Computed values

Ca4Al6O13 in I-43m by HSE06 -> calculated least direct gap 5.58 eV
CoGaAl in Pnma, (010) slab, without spin polarization by r²SCAN -> surface energy 1.70 J/m2
Ni3Al2Ge in P4/mmm, (001) surface, no spin by r²SCAN -> surface energy 1.17 J/m2
Na2BiCu4O8 in P2/c by r²SCAN -> formation energy -1.01 eV/atom
GeSiS4 in I-4, H at an interstitial site (H_i) by the study of a defect (r²SCAN, against HSE06's band edges, with one trapped carrier's self-interaction removed) -> defect's formation energy in mid-gap, under the growth that favours it 1.29 eV
Mg2CdSb2 in Ibca, start: HSE06 by G₀W₀@HSE06 -> least direct gap by G0W0 from HSE06 1.48 eV, excess of the least direct gap over the band gap by G0W0 from HSE06 0.24 eV
Hf3C2As2 in P-3m1, (0001) surface by r²SCAN -> surface energy 0.17 J/m2
Cu16AuB15S32 in P-4 by r²SCANh -> density 4.33 g/cm³, energy above competing phases 32 meV/atom
OsSbP in P2_1/c by r²SCAN -> net magnetic moment 0.00 μB/atom
HgSiTe2 in I4/mcm by r²SCAN+rVV10 -> bulk modulus 15 GPa
DyOF in P4/nmm by r²SCAN -> formation energy -4.24 eV/atom
Sm2SiO4(SeO4) in P-1, (100) slab by r²SCAN+rVV10 -> surface energy 0.67 J/m2